Calculated properties

Q: What does HSE06 give for the nitrogen–germanium complex (Nᵢ–Ge_Si) in Si (charge 0, spin 1/2, about Cs symmetry, nucleus: Si with 4 Si at 2.33 to 2.36 Å, 3.73 Å from the atom with the most spin, mean of 2 alike) (remark: the isotropic part lacks core polarization)?
A: The Fermi-contact hyperfine coupling a for silicon-29 is -24.1 MHz and the anisotropic ²⁹Si hyperfine constant b (A∥ = a + 2b) is -3.38 MHz.

Q: What does HSE06 give for Si on N's site in beta-Si3N4 [P63/m] (charge +2, spin 1/2, on the N site with 3 Si at a mean 1.73 Å, about C1 symmetry, nucleus: Si with 4 N at 1.71 to 1.87 Å, 2.91 Å from the atom with the most spin) (remark: the isotropic part lacks core polarization)?
A: The Fermi-contact hyperfine coupling a for silicon-29 is -11.3 MHz and the anisotropic ²⁹Si hyperfine constant b (A∥ = a + 2b) is -1.01 MHz.

Task: estimate the r²SCAN on HSE06 geometries result for a carbon interstitial in 3C-SiC [F4̄3m] (3C polytype, charge 0, spin 1, about D2d symmetry, nucleus: Si with 4 C at 1.87 to 1.89 Å, 7.33 Å from the atom with the most spin, mean of 8 alike) (remark: the isotropic part lacks core polarization).
Answer: Fermi-contact hyperfine coupling a for silicon-29 -4.09 MHz and anisotropic ²⁹Si hyperfine constant b (A∥ = a + 2b) -0.09 MHz

Q: What does HSE06 give for the tin–carbon complex (Sn_Si–C_O) in α-quartz SiO₂ [P3₂21] (charge -1, spin 1/2, about C1 symmetry, nucleus: Si with 3 O at 1.62 to 1.65 Å and 1 C at 1.78 Å, 1.78 Å from the atom with the most spin) (remark: the isotropic part lacks core polarization)?
A: The Fermi-contact hyperfine coupling a for silicon-29 is 41.3 MHz and the anisotropic ²⁹Si hyperfine constant b (A∥ = a + 2b) is -2.69 MHz.